First-principles data

## KLi2SbTe4 (I-42m)
HSE06 results
calculated least direct gap: 0.82 eV
calculated band gap with spin-orbit coupling: 0.81 eV

## Sr2ScGaSiO3(001) slab (P4/nmm)
r2SCAN+rVV10 results
work function: 2.5 eV

## Sc2Ir3Al9(31-1) slab (C2/c)
r2SCAN results
work function: 3.7 eV

## BaCu9Al4 (I4/mcm)
r2SCAN results
volume: 15 Å³ per atom

## Fe14Ni5Ge10 (Amm2)
r2SCAN results
density: 8.26 g/cm³
energy above competing phases: 94 meV/atom
cohesive energy: 4.44 eV/atom
states at Fermi level: 0.47 per eV per atom

## TiW4C5 (P63/mmc)
r2SCAN results
net magnetic moment: 0.0 μB per atom

## Mg2InAlO5 (Cmcm)
r2SCAN results
density: 5.11 g/cm³
cohesive energy: 5.33 eV/atom

## SrHfAs2 (R-3m)
r2SCAN+rVV10 results
elongation of the equilibrium shape: 1.07
flatness of the equilibrium shape: 1
share of the equilibrium shape on its main form of face: 100 %
mean surface energy of the equilibrium shape: 0.74 J/m²
formation energy of a 5 nm particle: -1.173 eV per atom
sphericity of the equilibrium shape: 0.81

## Ti29N32 (Pmm2)
r2SCAN results
formation energy: -1.8 eV per atom

## Co5ZnAl4 (P4/mmm)
r2SCAN results
density: 6.80 g/cm³
energy above competing phases: 32 meV/atom
cohesive energy: 4.36 eV/atom
states at Fermi level: 0.26 per eV per atom

## alpha-SnSe (Pnma), interstitial H
the study of a defect (r2SCAN+rVV10, against HSE06's band edges) results
defect's formation energy in mid-gap, under the growth that favours it: 1.55 eV

## dicobalt boride (Co2B) (I4/mcm)
r2SCAN results
bulk modulus: 281 GPa

## tin(II) phosphite (SnHPO3) (Cc)
r2SCAN+rVV10 results
shear modulus: 20 GPa
Young's modulus: 46 GPa

## Y2PtN2 (I4/mmm)
r2SCAN+rVV10 results
volume: 15 Å³ per atom

## Ta4Ni3Os3Rh2 (Pm), (10-1) surface, no spin
r2SCAN results
surface energy: 3.0 J/m²

## NiHfF7 (P21)
r2SCAN+rVV10 results
remark: the magnetic order is undecided
largest atomic moment: 2.18 μB
magnetisation: 0.33 T
lead of parallel spins over the best other order: 0.0 meV per magnetic atom

## HfSnO4 (P2/c)
HSE06 results
calculated band gap: 5.3 eV

## TiNi3Al2(11-20) slab (P-3m1)
the study of adsorption in HSE06 (starting from r2SCAN's structures) results
adsorption energy of H by HSE06: -0.67 eV
adsorption energy of N by HSE06: -1.14 eV
adsorption energy of H less that of N by HSE06: 0.47 eV

## β-dimolybdenum nitride, neutral N monovacancy (VN), N-rich regime
r2SCAN results
formation energy: 0.5 eV

## MgNiIr (Imma)
r2SCAN results
volume: 14 Å³ per atom

## InAlBr4 (Pnna)
r2SCAN results
density: 3.67 g/cm³
energy above competing phases: -64 meV/atom
cohesive energy: 3.04 eV/atom

## Y4RhSe3(201) slab (Cmmm)
r2SCAN results
work function: 3.0 eV

## NaMn4CoBi4 (C2/m)
r2SCAN results
net magnetic moment: 1.7 μB per atom

## Cs8NbMo3O16 (P-1)
r2SCAN+U results
volume: 23 Å³ per atom